Calculated properties

r²SCAN run on ordered Rb₀.₅Na₀.₅F [P4/nmm] finished: mean Rb Bader volume = 27.2 Å^3, mean Na Bader volume = 7.8 Å^3, mean F Bader volume = 18.1 Å^3
r2SCAN+rVV10 run on Na₂LiCaCl₅ [Cmc2₁] finished: mean Na Bader volume = 10.2 Å^3, mean Li Bader volume = 3.5 Å^3, mean Ca Bader volume = 12.7 Å^3, mean Cl Bader volume = 34.2 Å^3
r2SCAN+rVV10 run on C₂H₁₀Li₂N₂O₈S₂ [C2/c] finished: mean Li Bader volume = 3.0 Å^3, mean C Bader volume = 8.1 Å^3, mean O Bader volume = 16.1 Å^3, mean N Bader volume = 11.9 Å^3, mean H Bader volume = 3.7 Å^3, mean S Bader volume = 3.5 Å^3
r²SCAN run on BaPd₂As₂ [I4/mmm] finished: mean Ba Bader volume = 24.4 Å^3, mean Pd Bader volume = 20.1 Å^3, mean As Bader volume = 20.8 Å^3
r2SCAN+U run on NaHoNiWO₆ [P2₁] finished: mean Na Bader volume = 7.8 Å^3, mean Ho Bader volume = 12.3 Å^3, mean Ni Bader volume = 8.8 Å^3, mean W Bader volume = 8.6 Å^3, mean O Bader volume = 12.5 Å^3
r²SCAN run on Sc₅Ni [C2/m] finished: mean Sc Bader volume = 19.4 Å^3, mean Ni Bader volume = 29.7 Å^3
r²SCAN run on Y3TiPt12 [P4/mmm] finished: mean Y Bader volume = 12.1 Å^3, mean Ti Bader volume = 8.9 Å^3, mean Pt Bader volume = 18.4 Å^3
r2SCAN+U run on Sr₂LaCoMnO₇ [Cm] finished: mean Sr Bader volume = 15.3 Å^3, mean La Bader volume = 18.0 Å^3, mean Co Bader volume = 7.1 Å^3, mean Mn Bader volume = 6.8 Å^3, mean O Bader volume = 12.2 Å^3
r²SCAN run on SrCdP₄O₁₂ [P2₁/c] finished: mean Sr Bader volume = 17.4 Å^3, mean Cd Bader volume = 14.9 Å^3, mean P Bader volume = 2.8 Å^3, mean O Bader volume = 16.0 Å^3
r²SCAN run on Zr2AuAl [Pmmm] finished: mean Zr Bader volume = 16.1 Å^3, mean Au Bader volume = 26.6 Å^3, mean Al Bader volume = 18.4 Å^3
r²SCAN run on Sc₄NTe₃ [Cmmm] finished: mean Sc Bader volume = 11.9 Å^3, mean N Bader volume = 18.3 Å^3, mean Te Bader volume = 36.2 Å^3
r²SCAN run on Sn₃GeO₅ [P2₁] finished: mean Sn Bader volume = 22.6 Å^3, mean Ge Bader volume = 8.2 Å^3, mean O Bader volume = 14.5 Å^3